Calculated properties

## SrCaTi2O6 (P4/mmm)
DFT (r2SCAN) results
volume: 11.7 Å³ per atom